First-principles data

L1_2 Nb3In at In richness 1
functional: PBE surface energies in the Wulff construction
share of the leading facets: 85.0 %

AgMg (B2) under conditions of magnesium richness 0.1
functional: VASP (PBEsol)
share of the leading facets: 81.9 %